Simulation summary

formula & space group & system & method & work function [eV] \\
\hline
erbium vanadium boride (ErV$_{17}$B$_{36}$) & P6/mmm, no. 191 & (0001) face & r2SCAN & 3.3 \\
Sc$_{2}$B$_{3}$C (20$\bar{2}$1) & P6/mmm, no. 191 & - & r2SCAN & 3.8 \\
intermetallic Tc$_{3}$Co (30$\bar{3}$1) & P6$_{3}$/mmc, no. 194 & - & r2SCAN & 4.8 \\
intermetallic Ni$_{3}$Pt$_{2}$ ($\bar{1}$ 2 1) & P$\bar{1}$, no. 2 & - & r2SCAN & 5.1 \\
ZrAl3-type Pd$_{3}$Tl (1 1 2) & I4/mmm, no. 139 & - & r2SCAN & 4.5 \\
intermetallic IrGa (2 0 1) & P2$_{1}$3, no. 198 & - & r2SCAN & 4.9 \\
intermetallic Ti$_{4}$CoBe$_{3}$ (11$\bar{2}$3) & R$\bar{3}$m, no. 166 & - & r2SCAN & 3.9 \\
intermetallic ZrPt (0 1 0) & Cmcm, no. 63 & - & r2SCAN & 3.8 \\